Task: estimate the PET-OMAD-S (machine-learned potential) result for CSi3 (space group R3m).
Answer: volume 14.5 Å3/atom